DFT results

We ran r2SCAN+rVV10 on one N2 molecule in a-GeSe<sub>2</sub> (single-cell bottleneck, center-to-nearest-atom distance 2.51 Å in the pristine glass, closest approach 2.97 Å between N and Se, evaluated at the transition state) (remark: a learned potential made the glass) and found that its harmonic wavenumber of the guest with the glass held still (highest mode) is 2460 cm-1, its harmonic wavenumber of the guest with the glass held still (2nd highest mode) is 200 cm-1, its harmonic wavenumber of the guest with the glass held still (3rd highest mode) is 150 cm-1, its harmonic wavenumber of the guest with the glass held still (4th highest mode) is 120 cm-1 and its harmonic wavenumber of the guest with the glass held still (5th highest mode) is 110 cm-1.

We ran r2SCAN+rVV10 on one N2 molecule in amorphous TiO2 (at one cell's bottleneck, in a ring of 5 Ti and 5 O atoms, centred 1.59 Å from the nearest atom of the undisturbed glass, closest contact N to O 2.25 Å, at the transition state) (remark: a learned potential made the glass; bonds of the glass change) and found that its harmonic wavenumber of the guest with the glass held still (highest mode) is 2330 cm-1, its harmonic wavenumber of the guest with the glass held still (2nd highest mode) is 370 cm-1, its harmonic wavenumber of the guest with the glass held still (3rd highest mode) is 350 cm-1, its harmonic wavenumber of the guest with the glass held still (4th highest mode) is 310 cm-1 and its harmonic wavenumber of the guest with the glass held still (5th highest mode) is 260 cm-1.

We ran r2SCAN+rVV10 on one Kr atom in a-ZrSiO<sub>4</sub> (guest stationary in the most stable position of one cell, its centre 2.37 Å from the nearest atom of the empty glass, nearest guest–host pair Kr–O at 2.79 Å) (remark: a learned potential made the glass) and found that its harmonic wavenumber of the guest with the glass held still (highest mode) is 150 cm-1, its harmonic wavenumber of the guest with the glass held still (2nd highest mode) is 90 cm-1 and its harmonic wavenumber of the guest with the glass held still (3rd highest mode) is 80 cm-1.

We ran r2SCAN+rVV10 on one Kr atom in a-InGaZnO<sub>4</sub> (at one cell's bottleneck, in a ring of 3 In, 3 Zn and 6 O atoms, centred 2.04 Å from the nearest atom of the undisturbed glass, closest contact Kr to O 2.64 Å, at the transition state) (remark: a learned potential made the glass; bonds of the glass change; a lower path may be missing) and found that its harmonic wavenumber of the guest with the glass held still (highest mode) is 200 cm-1 and its harmonic wavenumber of the guest with the glass held still (2nd highest mode) is 160 cm-1.